formula, symmetry, case, functional, remark, result
RuAl, Pm-3m, "in compression along [100], other stresses relaxed", r²SCAN, past the first instability in r2SCAN, separation r(Ru–Ru) of the neighboring atoms pulled apart most under compression to 18% strain 3.202 angstrom; separation r(Ru–Ru) of the neighboring atoms pulled apart most under compression to 19% strain 3.235 angstrom
Ru (ruthenium), "P6₃/mmc, hexagonal", "triaxial tension, σ_1 = σ_2 = σ_3", r²SCAN, past the first instability in r2SCAN, interatomic distance of the Ru-Ru neighbours stretched most by the load at an average linear strain of 10% 2.996 angstrom; interatomic distance of the Ru-Ru neighbours stretched most by the load at an average linear strain of 12% 3.058 angstrom; interatomic distance of the Ru-Ru neighbours stretched most by the load at an average linear strain of 14% 3.125 angstrom; interatomic distance of the Ru-Ru neighbours stretched most by the load at an average linear strain of 16% 3.190 angstrom; interatomic distance of the Ru-Ru neighbours stretched most by the load at an average linear strain of 18% 3.262 angstrom